Computed values

Within r2SCAN, intrinsic part, bands filled at 300 K, AlPt2O2 [P-3m1] (remark: without its moments) is found to have an unconventional spin Hall conductivity (r²SCAN, spin polarisation along the spin flow) of 686 ħ/e S/cm and a spin Hall conductivity (r2SCAN) of 514 ħ/e S/cm.

Within r2SCAN, intrinsic part, bands filled at 300 K, Ta2B [Fddd] is found to have an unconventional spin Hall conductivity (r²SCAN, spin polarisation along the spin flow) of 98 ħ/e S/cm and a spin Hall conductivity (r2SCAN) of -734 ħ/e S/cm.

HfTa11C6 [P-3m1] was studied in r2SCAN, intrinsic part, bands filled at 300 K, where its unconventional spin Hall conductivity (r²SCAN, spin polarisation along the spin flow) equals 72 ħ/e S/cm and its spin Hall conductivity (r2SCAN) equals -1263 ħ/e S/cm.

MgRu2Ir3 [P4mm] was studied in r2SCAN, intrinsic part, bands filled at 300 K, where its unconventional spin Hall conductivity (r²SCAN, spin polarisation along the spin flow) equals 571 ħ/e S/cm and its spin Hall conductivity (r2SCAN) equals 1206 ħ/e S/cm.

Within r2SCAN, intrinsic part, bands filled at 300 K, Nb2Ta9HfC6 [P31m] (remark: two meshes differ by 19) is found to have an unconventional spin Hall conductivity (r²SCAN, spin polarisation along the spin flow) of 27 ħ/e S/cm.

Within r2SCAN, intrinsic part, bands filled at 300 K, LaAu2Zn3 [P6/mmm] is found to have an unconventional spin Hall conductivity (r²SCAN, spin polarisation along the spin flow) of 219 ħ/e S/cm and a spin Hall conductivity (r2SCAN) of 485 ħ/e S/cm.

hexagonal MoU2 was studied in r2SCAN, intrinsic part, bands filled at 300 K, where its unconventional spin Hall conductivity (r²SCAN, spin polarisation along the spin flow) equals 1258 ħ/e S/cm and its spin Hall conductivity (r2SCAN) equals -1487 ħ/e S/cm.

Within r2SCAN, intrinsic part, bands filled at 300 K, GaBe2Ta3C [P3m1] is found to have an unconventional spin Hall conductivity (r²SCAN, spin polarisation along the spin flow) of 442 ħ/e S/cm and a spin Hall conductivity (r2SCAN) of -632 ħ/e S/cm.

Within r2SCAN, intrinsic part, bands filled at 300 K, Al3Pt7O6 [P3m1] is found to have an unconventional spin Hall conductivity (r²SCAN, spin polarisation along the spin flow) of 494 ħ/e S/cm and a spin Hall conductivity (r2SCAN) of 325 ħ/e S/cm.

HfGeTe [P4/nmm] was studied in r2SCAN, intrinsic part, bands filled at 300 K, where its unconventional spin Hall conductivity (r²SCAN, spin polarisation along the spin flow) equals 52 ħ/e S/cm and its spin Hall conductivity (r2SCAN) equals -290 ħ/e S/cm.

1T-MoS2 [P-3m1] was studied in r2SCAN, intrinsic part, bands filled at 300 K, where its unconventional spin Hall conductivity (r²SCAN, spin polarisation along the spin flow) equals 141 ħ/e S/cm and its spin Hall conductivity (r2SCAN) equals -97 ħ/e S/cm.

W2TaC2 [R-3m] was studied in r2SCAN, intrinsic part, bands filled at 300 K, where its unconventional spin Hall conductivity (r²SCAN, spin polarisation along the spin flow) equals 80 ħ/e S/cm and its spin Hall conductivity (r2SCAN) equals -683 ħ/e S/cm.